At the DFT-r2SCAN level, a defect pair of nitrogen at the oxygen position and silicon at the indium position (NO–SiIn) in bixbyite indium oxide (charge +3, C1 symmetry, local vibrational mode: the 2nd highest of 6, shared by the defect's N and Si) (remark: its lab check passed, but had no case like this) shows an ω_harm of 781 cm-1, a harmonic LVM frequency (defect nitrogen as ¹⁵N instead of ¹⁴N) of 769 cm-1 and a wavenumber ν̃ in the harmonic approximation (Si-30 replacing Si-28 on the defect's Si site) of 771 cm-1.

According to harmonic transition-state theory on optB88-vdW//rev-vdW-DF2, the elementary step CH3C(O)2CHC(CH3)O* + * → CH3C(CH)O* + CH3C(O)O* on Ir(111) (remark: the same calculation in rev-vdW-DF2 missed its lab check on barriers) has a log10(k1/s⁻¹), forward step, T = 200 °C of 11.7, a log10(k1/s⁻¹), forward step, T = 300 °C of 12.0, a log10(k1/s⁻¹), forward step, T = 400 °C of 12.2 and a log10(k_rev/s⁻¹) at 300 °C, per site at unit coverages of -0.6.

At the DFT-HSE06 level, RhSb [Pnma] (r²SCAN geometry, b < a < c setting) shows a G/A (ballistic) across (111) of 0.379 ×10¹⁵ S/m².

According to DFT-HSE06, diffusion of the interstitial H along the Σ5 (001) twist grain boundary in diamond-cubic Si (defect charge state 0) (remark: not checked against measurements; a lower path may exist) has a migration barrier along [310] of 0.77 eV, a migration barrier along the easiest direction, referenced to bulk of 0.37 eV and a migration barrier in the easiest direction minus the bulk's, plus the segregation energy of -0.35 eV.

According to PBE0-D3(BJ)//ωB97X-D3(BJ), the gas-phase ion-pair formation e⁻ + ZrCl3(Me-amd) → ZrCl2(Me-amd)⁺ + Cl⁻ + e⁻ (Me-amd: N,N'-dimethylacetamidinato) (remark: not checked against measurements) has a thermochemical reaction threshold ΔE(0 K) of 7.00 eV.

At the r2SCAN on r2SCAN+rVV10 geometries level, one Ar atom in amorphous phase of ZrO2 (at the minimum-energy site of one simulation cell, centre 2.31 Å from the closest atom of the guest-free glass, closest contact Ar···O = 2.50 Å) (remark: not checked against measurements; a learned potential made the glass; bonds of the glass change) shows a solution energy (relative to the free gas, negative if bound) of 1.60 eV.

At the optB88-vdW//rev-vdW-DF2 level, the reaction Ni(CH3CH(CH3)NC(CH3)NC(CH3)CH3)* → Ni* + CH3CH(CH3)NC(CH3)NC(CH3)CH3* on Ni-terminated δ-Ni2Si(100) (axes b < a < c) (remark: this method puts whole depositions too far uphill) shows a reaction energy E_rxn, non-interacting separate adsorbates of 0.09 eV.

According to DFT-r2SCAN, La on Al's site in a stack of amorphous Al2O3 between TaN(001) electrodes with 4.8 more O per nm² (at interface 1, 2.6 Å from the electrode's outer plane, bonded to 4 O, 8.0×10¹³ per cm²) (remark: one site in one model) has an electron transfer to the electrode from the defect (QTAIM/Bader), number of electrons of 0.06, a shortest bond length of the La atom, to O of 2.23 Å and a lanthanum Bader charge of 2.12 e.

According to LAK on r2SCAN geometries, an O atom (bonded to 1 In and 3 Zn; 2.69 Å from the defect) at an O vacancy holding two H (charge +2; as one H on metal and a hydroxyl; the missing O was bonded to 2 In, 1 Ga and 1 Zn; nearest metals Ga at 1.7 Å, Zn at 2.2 Å, In at 2.3 Å, In at 2.3 Å and In at 3.7 Å) in amorphous InGaZnO4 (cooled at 270 K/ps) (remark: such values missed their lab check; a learned potential made the glass) has an electric quadrupole coupling constant C_Q of the O-17 nucleus of 2.93 MHz.

According to r2SCAN on r2SCAN+rVV10 geometries, a surface O atom (bonded to H and 2 Ga; 0.1 Å below the adsorbate-free surface's top heavy atom) beside reacted EtSH (split into C2H5S (on Ga) and H (on O)) on bare (010) face of beta-Ga2O3 (0.73 nm⁻² coverage) (remark: the surface is metastable, as it has a lower form; other products may be lower) has a ground-state Bader charge of O of -1.28 e and an O Bader charge (core-hole state, incl. hole charge) of -0.79 e.

According to r2SCAN+rVV10//rev-vdW-DF2, the elementary step CH3C(C)C(C)CH* + * → CH3CC* + CHCC* on Ru(10-11) (remark: not checked against measurements) has a reaction energy E_rxn, non-interacting separate adsorbates of -0.44 eV.

According to PBEsol on HSE06 geometries, a Si dangling bond (backed by three Si) (charge 0; spin moment 1 μB; 1.4 Å into the Si from the interface; nearest its centre are Si at 0.0 Å, Si at 2.3 Å and Si at 2.3 Å) in a stack of (001) silicon with a nitrided SiO2 dielectric (remark: atoms' shifts narrowly missed their lab check; one small model of the interface) has a defect-induced Si 2p BE shift without final-state effects (mean of 3 atoms 3.8 Å from the defect center) of 0.00 eV, an initial-state Si 2p binding energy shift due to the defect, for a single atom 3.9 Å from the defect centre of 0.01 eV, a defect-induced O 1s BE shift without final-state effects (mean of 2 atoms 4.0 Å from the defect center) of -0.01 eV, an initial-state Si 2p binding energy shift due to the defect, for a single atom 4.0 Å from the defect centre of 0.00 eV and a defect-induced Si 2p BE shift without final-state effects (mean of 2 atoms 4.1 Å from the defect center) of 0.00 eV.

According to DFT-PBEsol, polar orthorhombic (Pca21) HfO2 with Er on 6.25% of the cation sites and compensating vacancies on 1.56% of the O sites ((001) film at -2% biaxial strain, one quasi-random Hf30Er2O63 cell, single domain, axis 1 the long one and 3 along the polarization as counted from fluorite) (remark: not checked against measurements) has a piezoelectric stress constant e33 of -0.73 C/m², a piezoelectric stress constant e31 of -0.65 C/m², a piezoelectric stress constant e32 of -1.38 C/m², a piezoelectric stress constant e15 of 0.02 C/m² and a piezoelectric stress constant e24 of 0.79 C/m².

According to r2SCAN+rVV10, a substrate-free HfO2 film 6 cation layers thick, cut parallel to the (110) plane of the tetragonal P42/nmc crystal (indices for (a, b, c) = (3.6, 3.6, 5.2) Å, 1 NH3(ads) per 26 Å² on each side) (remark: not checked against measurements; the film left that phase as it relaxed, and what it became depends on the search) has an effective coordination number in cation layer 1 from the surface, averaged over both faces of 6.1, an effective coordination number in cation layer 2 from the surface, averaged over both faces of 6.6 and an effective coordination number in cation layer 3 from the surface, averaged over both faces of 6.7.

According to DFT-PBEsol, ruthenium as a solute on the (110) face of Mo (molybdenum) [Im-3m] ((5 4 -1) vicinal without reconstruction, Ru adatoms on 11.5 Å wide terraces separated by steps running along [1-11], Ru–Ru spacing 8.1 Å parallel to the steps) has a Ru magnetic moment of 0.0 μ_B.

According to r2SCAN+rVV10//rev-vdW-DF2, Cu(Me-amd) adsorbed on Al-terminated θ-CuAl2(001) (Me-amd: N,N'-dimethylacetamidinate) (remark: the same calculation in rev-vdW-DF2 missed its lab check on binding energies; some starts fell apart, so it may be short-lived) has a free energy of adsorption with harmonic vibrational contributions at 200 °C and 10 Pa of -3.24 eV, a free energy of adsorption with harmonic vibrational contributions at 300 °C and 10 Pa of -2.93 eV and a free energy of adsorption with harmonic vibrational contributions at 400 °C and 10 Pa of -2.62 eV.

At the HSE06 on r2SCAN geometries level, an In atom (neighbours O at 2.07, 2.15, 2.16 and 2.44 Å; nearest metal Ga at 3.32 Å; 2.15 Å from the defect) with the most spin in its sphere at an O vacancy (charge +1; the missing O was bonded to 2 In and 1 Ga; nearest metals In at 2.1 Å, In at 2.3 Å, Ga at 3.3 Å, In at 3.4 Å and In at 3.6 Å) in amorphous InGaO_x (In/Ga = 1/1) (remark: not checked against measurements; a learned potential made the glass; it may ionize in a larger cell; this method's Ga and In couplings were 30 to 70% too small in two measured radicals; the isotropic part lacks core polarization; this form is never the stable one in HSE06) shows a Fermi contact term for ¹¹⁵In of 5054 MHz, a weakest principal hyperfine coupling to the indium-115 nucleus of 4984 MHz, a principal value of A(¹¹⁵In) with the second-largest magnitude of 4987 MHz and a principal ¹¹⁵In hyperfine coupling constant of greatest magnitude of 5190 MHz.

According to r2SCAN+rVV10, a free-standing (001) film of 6 cation layers cut from polar orthorhombic (Pca21) Hf0.5Zr0.5O2 (polar axis c, Hf and Zr in alternate planes, 1×2 cell, with 2 × (OH⁻ added on the positive face and H⁺ added on the negative face), doped with 1 La for Hf and 1 interstitial H per 53 Å² cell, dopants in the outermost cation layer at the polarization's positive face) (remark: not checked against measurements; sensitive to the arrangement of H; the k-mesh can miss a band edge) has an ionization energy I at the face with positive polarization charge of 6.15 eV, an ionization energy of the negative polar surface of 5.73 eV, an electron affinity χ of the positively poled surface of 2.11 eV, an EA of the negatively polarized surface of 1.68 eV and a calculated band gap Eg (counting any surface states) of 4.0 eV.

At the ωB97M-V//ωB97X-D3(BJ) level, the gas-phase dissociative ionization e⁻ + BCl2(NMe2) → BCl2⁺ + NMe2 + 2 e⁻ (remark: not checked against measurements) shows a thermochemical reaction threshold ΔE(0 K) of 12.63 eV.

At the HSE06-D3(BJ) on r2SCAN+rVV10 geometries level, a bilayer of α-In2Se3 (fourfold side down) on α-In2Se3 (fourfold side up) in AcBbA AbBcA stacking (compressive normal stress of 2 GPa across the layers, letters run bottom to top, capital letters denote anions) (remark: not checked against measurements; a layer's own planes slip at some shifts, so it may keep its form only by symmetry; sensitive to the layer spacing, which this method didn't relax) shows an energy (enthalpy) relative to AcBbA BcCaB stacking of 277.78 meV per unit cell.

According to DFT-HSE06, the ruthenium interstitial (Ru_{i}) in cubic ceria (remark: this charge state isn't settled) has a d_min(Ru–O), q = +4 of 2.12 Å, a d_min(Ru–O), q = +3 of 2.10 Å and a d_min(Ru–O), q = +2 of 2.10 Å.

At the r2SCAN-D4//ωB97X-D3(BJ) level, the SiClBr + H channel of gas-phase SiHClBr dissociation (remark: not checked against measurements) shows a BDE at 0 K of 2.21 eV.

At the optB88-vdW//rev-vdW-DF2 level, Mo(C6H6)2* on the Mo/N-terminated β-Mo2N(001) surface (remark: the same calculation in rev-vdW-DF2 missed its lab check) shows an adsorption energy, with more negative values meaning stronger binding of -1.64 eV and a formation energy relative to Mo(s), CH4(g) and H2(g) of 12.51 eV.

At the ωB97M-V/C-PCM//B3LYP-D4 level, the cleavage of the Hf–O bond by aqueous H2PO4⁻ in the Hf(OH)3-OHf(OH)3 cluster model of HfO2 (3 extra explicit H2O, [etchant] = 1 M, incoming ligand coordinates to the metal first) (remark: this method missed its lab check; includes the metal's uptake of water; the metal may hold too few waters; forms with a further bridge, which can be much lower, were left out) shows a Gibbs free energy of the product complex relative to the separated reactants at 25 °C of -80.0 kJ mol⁻¹.